Simulation summary

Calculations on an F atom (bonded to 2 Hf of the surface) of reacted MoF6 (split into F4Mo (on Hf and O) and 2 × F (on Hf)) on bare, unpassivated (001) surface of the monoclinic polymorph of HfO<sub>2</sub> (coverage 0.95 per nm²) with PBEsol ΔSCF on r2SCAN+rVV10 geometries (remark: its lab check passed, but had no case like this; the surface is metastable, as it has a lower form; other products may be lower) yield a F 1s core ionization energy (relative to the vacuum level of the surface with no adsorbate, calibrated using one experimental peak) of 690.25 eV. With HSE06 ΔSCF on r2SCAN+rVV10 geometries, we obtain for an F atom (bonded to C; F-C 1.37 Å) of intact adsorbed hexafluorobutadiene on pristine MgO(100) (coverage 0.71 per nm²) (remark: its lab check passed, but had no case like this; at best metastable, as a reacted form is lower) a F 1s core ionization energy (relative to the vacuum level of the surface with no adsorbate, calibrated using one experimental peak) of 690.92 eV. With PBEsol ΔSCF on r2SCAN+rVV10 geometries, we obtain for an F atom (bonded to 3 Zr of the surface) of reacted CF2 (split into CF (on O and Zr) and F (on Zr)) on bare monoclinic ZrO2(-111) (coverage 0.75 per nm²) (remark: its lab check passed, but had no case like this; other products may be lower) a F 1s core ionization energy (relative to the vacuum level of the surface with no adsorbate, calibrated using one experimental peak) of 689.02 eV. Calculations on an F atom (in F2S; bonded to S; F-S 1.54 Å) of reacted SF6 (split into F2S (on N) and 4 × F (on Si)) on clean β-Si<sub>3</sub>N<sub>4</sub>(0001) surface (coverage 0.67 per nm²) with HSE06 ΔSCF on r2SCAN+rVV10 geometries (remark: its lab check passed, but had no case like this; the surface is metastable, as it has a lower form; other products may be lower) yield a F 1s core ionization energy (relative to the vacuum level of the surface with no adsorbate, calibrated using one experimental peak) of 693.61 eV.